Calculated properties

Within DFT (PBE), the (11-20) surface plane of NiFe [R-3m, no. 166] (film 7.6 angstroms in thickness) is found to have a magnetic moment of 1.70 μB per atom. Within vdW-DF2, a sheet of In3Se2S [Cm] (1 layer) (remark: doubtful) is found to have a hole mass (harmonic mean over directions) of 3.643 m_e. WSiC2 [P3m1, no. 156] was studied in DFT (PBE), where its density of states within about 0.2 eV of the Fermi level equals 0.266 states/eV per atom and its mean Fermi velocity equals 4.639 10⁵ m/s. Experimentally, InN (P63mc) has an electron affinity of 5.8 eV. The (11-20) surface plane of wurtzite indium nitride (film 7.2 angstroms in thickness) was studied in DFT (PBEsol), where its electron affinity equals 4.91 eV. Al5GaAs5P [Cm, no. 8] was studied in DFT (PBE), where its mean distance from As to its 6 nearest neighbours equals 2.655 Å and its mean distance from P to its 6 nearest neighbours equals 2.573 Å. Aluminum incorporated on the tin sublattice (AlSn) in SnHfS4 [Imma, no. 74] (1 out of 4) was studied in PET-OMat-S+D3(BJ) (machine-learned potential), where its substitution energy equals -0.80 eV. Si substituting for Ge (10-fold site) in MgAu2TiGe2 [R3m] (1 in 8) was studied in DFT (PBEsol), where its theoretical gap between filled and empty levels equals 0.160 eV. Tellurium incorporated on the antimony sublattice (TeSb) in ordered AlAs0.8Sb0.2 [I-4, no. 82] (1 out of 4) was studied in DFT (PBE), where its substitution energy equals 0.52 eV. Within DFT (PBE), Ag substituting for Ni (site 2 of 2) in PtNi3Al4 [P4/mmm] (16.7% Ag) is found to have a lattice constant a of 5.904 Å, a lattice constant c of 3.069 Å, a mean distance from the doped site to its 8 nearest neighbours of 2.609 Å and a change in volume per atom of 4.460 %. Pd6Si2Ge [P-6, no. 174] was studied in SCAN, where its density of states within about 0.4 eV of the Fermi level equals 0.214 states/eV per atom. In substituting for Sn (site 1 of 2) in Sn2GeSiO8 [Cmm2] (1 in 8) was studied in DFT (PBE), where its theoretical widest gap near the Fermi level equals 1.257 eV and its theoretical gap between filled and empty levels equals 0.000 eV. Within rSCAN, the (0 1 0) surface plane of thenardite (sodium sulfate) [Fddd, no. 70] (film 7.3 angstroms in thickness) is found to have an electron affinity of 1.75 eV.